Simulation summary

With r2SCAN+rVV10, against HSE06's band edges, we obtain for interstitial H in AgAu2NbTe4 (P-42m) a defect's donor level, below the conduction-band bottom of 1.09 eV, a defect's acceptor level, above the valence-band top of 0.37 eV, a defect's deepest level, from the nearer band edge of 0.37 eV and a formation energy of interstitial H⁺ at the valence-band top of 1.48 eV.

Calculations on interstitial H in LiTaS2 (R3m) with r2SCAN, against HSE06's band edges yield a defect's donor level, below the conduction-band bottom of 0.10 eV, a defect's acceptor level, above the valence-band top of 1.10 eV, a defect's deepest level, from the nearer band edge of 0.10 eV and a formation energy of interstitial H⁺ at the valence-band top of 1.04 eV.

Calculations on an interstitial Li atom (Li_i) in orthorhombic samarium monoaluminate with r2SCAN, against HSE06's band edges (remark: 4f levels left out) yield a defect's donor level, below the conduction-band bottom of 0.59 eV and a defect's deepest level, from the nearer band edge of 0.59 eV.

With r2SCAN, against HSE06's band edges, we obtain for an interstitial H atom (H_i) in AlGaCu2Te4 (Pmn21, No. 31) a defect's donor level, below the conduction-band bottom of 0.86 eV, a defect's acceptor level, above the valence-band top of 0.38 eV, a defect's deepest level, from the nearer band edge of 0.38 eV and a formation energy of interstitial H⁺ at the valence-band top of 1.46 eV.

With a hydrogen-like model (on r2SCAN+rVV10's band mass), we obtain for interstitial H in ScMoB4 (Pbam) (remark: a hydrogen-like estimate) a defect's donor level, below the conduction-band bottom of 0.00 eV and a defect's deepest level, from the nearer band edge of 0.00 eV.

Calculations on an interstitial H atom (H_i) in RuAsP3 (P1, No. 1) with r2SCAN+rVV10, against HSE06's band edges yield a defect's donor level, below the conduction-band bottom of 0.68 eV, a defect's acceptor level, above the valence-band top of 1.09 eV, a defect's deepest level, from the nearer band edge of 0.68 eV and a formation energy of interstitial H⁺ at the valence-band top of 0.69 eV.

Calculations on an interstitial H atom (H_i) in Ga2Ge2O7 (C2/c, No. 15) with r2SCAN, against HSE06's band edges yield a defect's donor level, below the conduction-band bottom of 0.39 eV, a defect's deepest level, from the nearer band edge of 0.39 eV and a formation energy of interstitial H⁺ at the valence-band top, from H2 gas of -2.80 eV.

Calculations on an interstitial H atom (H_i) in BiK3O (P1, No. 1) with r2SCAN, against HSE06's band edges yield a defect's donor level, below the conduction-band bottom of 0.55 eV, a defect's acceptor level, above the valence-band top of 0.58 eV, a defect's deepest level, from the nearer band edge of 0.55 eV and a formation energy of interstitial H⁺ at the valence-band top of 0.21 eV.

Calculations on K on Ba's site in Ba4ZrS6 (R-3c) with r2SCAN, against HSE06's band edges yield a defect's donor level, below the conduction-band bottom of 2.30 eV, a defect's acceptor level, above the valence-band top of 0.51 eV, a defect's deepest level, from the nearer band edge of 0.51 eV, a peak energy of the acceptor's emission of 1.74 eV and a defect's classical barrier to capture of 1.24 eV.

With r2SCAN, against HSE06's band edges, we obtain for an interstitial F atom (F_i) in dialuminium titanium pentaoxide (Cc, No. 9) a defect's donor level, below the conduction-band bottom of 2.93 eV, a defect's acceptor level, above the valence-band top of 1.96 eV and a defect's deepest level, from the nearer band edge of 1.96 eV.

Calculations on a Te vacancy (V_Te) in Cd4Cs5As2Te2I3 (P4/mmm, No. 123) with r2SCAN+rVV10, against HSE06's band edges yield a defect's donor level, below the conduction-band bottom of 1.62 eV, a defect's acceptor level, above the valence-band top of 2.10 eV and a defect's deepest level, from the nearer band edge of 0.50 eV.

Calculations on N on the O site (N_O) in NbTl3O4 (Pmn21, No. 31) with r2SCAN+rVV10, against HSE06's band edges (remark: relaxed again to a b axis 10% shorter than its try's) yield a defect's donor level, below the conduction-band bottom of 1.95 eV, a dopant acceptor level above the valence-band top of 0.62 eV and a defect's deepest level, from the nearer band edge of 0.62 eV.

With r2SCAN+rVV10, against HSE06's band edges, we obtain for an interstitial H atom (H_i) in GaBe2HgCuTe5 (C2221, No. 20) a defect's donor level, below the conduction-band bottom of 1.24 eV, a defect's acceptor level, above the valence-band top of 0.40 eV, a defect's deepest level, from the nearer band edge of 0.40 eV and a formation energy of interstitial H⁺ at the valence-band top of 1.42 eV.

Calculations on Mn on Zn's site in Zn5SbO7F (Cm) with r2SCAN, against HSE06's band edges yield a defect's donor level, below the conduction-band bottom of 2.05 eV and a defect's deepest level, from the nearer band edge of 0.97 eV.

Calculations on B on the Ge site (B_Ge) in BaGeN2 (Cmce, No. 64) with r2SCAN, against HSE06's band edges yield a defect's donor level, below the conduction-band bottom of 2.53 eV, a defect's acceptor level, above the valence-band top of 1.37 eV and a defect's deepest level, from the nearer band edge of 1.37 eV.

With r2SCAN, against HSE06's band edges, we obtain for As on the Se site (As_Se) in GaCuSiSe4 (I-4, No. 82) a defect's donor level, below the conduction-band bottom of 1.59 eV, a defect's acceptor level, above the valence-band top of 1.03 eV and a defect's deepest level, from the nearer band edge of 0.64 eV.

With r2SCAN, against HSE06's band edges, we obtain for O vacancy in monoclinic LaTaO4 (P21/c) a defect's donor level, below the conduction-band bottom of 0.70 eV and a defect's deepest level, from the nearer band edge of 1.09 eV.

With r2SCAN, against HSE06's band edges, we obtain for Sn on In's site in In2SeS2 (Fddd) a defect's donor level, below the conduction-band bottom of 0.21 eV, a defect's acceptor level, above the valence-band top of 0.92 eV and a defect's deepest level, from the nearer band edge of 0.21 eV.

Calculations on an interstitial H atom (H_i) in α-germanium(II) selenide with r2SCAN+rVV10, against HSE06's band edges yield a defect's donor level, below the conduction-band bottom of 0.49 eV, a defect's acceptor level, above the valence-band top of 0.87 eV, a defect's deepest level, from the nearer band edge of 0.49 eV and a formation energy of interstitial H⁺ at the valence-band top of 0.70 eV.

With r2SCAN, against HSE06's band edges, we obtain for interstitial H in CuAlSnS4 (I-4) a defect's donor level, below the conduction-band bottom of 0.79 eV, a defect's deepest level, from the nearer band edge of 0.79 eV and a formation energy of interstitial H⁺ at the valence-band top of 0.14 eV.

With r2SCAN, against HSE06's band edges, we obtain for an interstitial H atom (H_i) in BeSiAs2 (Pmc21, No. 26) a defect's donor level, below the conduction-band bottom of 0.62 eV, a defect's acceptor level, above the valence-band top of 0.61 eV, a defect's deepest level, from the nearer band edge of 0.61 eV and a formation energy of interstitial H⁺ at the valence-band top of 1.51 eV.

Calculations on an interstitial H atom (H_i) in copper zinc tin selenide (I-42m, No. 121) with a hydrogen-like model (on r2SCAN's band mass) (remark: a hydrogen-like estimate) yield a defect's donor level, below the conduction-band bottom of 0.01 eV and a defect's deepest level, from the nearer band edge of 0.01 eV.

Calculations on an interstitial H atom (H_i) in ScCu3S3 (P-31m, No. 162) with r2SCAN, against HSE06's band edges yield a defect's donor level, below the conduction-band bottom of 0.78 eV, a defect's deepest level, from the nearer band edge of 0.78 eV, a defect's acceptor level, above the valence-band top of 1.21 eV and a formation energy of interstitial H⁺ at the valence-band top of 0.97 eV.

With r2SCAN+rVV10, against HSE06's band edges, we obtain for P on the S site (P_S) in neodymium sulfoiodide (Pca21, No. 29) (remark: 4f levels left out) a defect's donor level, below the conduction-band bottom of 2.05 eV, a defect's acceptor level, above the valence-band top of 1.18 eV and a defect's deepest level, from the nearer band edge of 1.18 eV.